First-principles data

| Compound | Symmetry | Case | Method | Remark | Calculated band-gap energy [eV] |
|---|---|---|---|---|---|
| triclinic HfTiS2Se2 | P1, no. 1 | - | evGW0@r2SCAN | - | 0.96 |
| orthorhombic Fe6Co3Ni intermetallic | Amm2, no. 38 | - | r2SCAN meta-GGA | - | 0.00 |
| stannite Cu2HgGeTe4 | I-42m, no. 121 | - | MS2 | - | 0.00 |
| monoclinic ScGa2AlN4 (scandium gallium aluminum nitride) | P2/m, no. 10 | - | DFT-LDA | - | 1.34 |
| fergusonite LuNbO4 | C2/c, no. 15 | +2% (001) biaxial strain | HSE06 hybrid DFT | - | 5.46 |
| rhombohedral HgPb4S5 (mercury lead sulfide) | R-3m, no. 166 | - | PBE0 | - | 1.57 |
| rhombohedral Ba2FeLi intermetallic | R3m, no. 160 | - | HSE06 hybrid DFT | not the ground state; doubtful: the run may have ended in a false, metastable or unconverged electronic or spin state | 0.00 |
| Mg2AsP7 | P1 | -1% biaxial strain in the (001) plane | PBEsol0+SOC | - | 1.57 |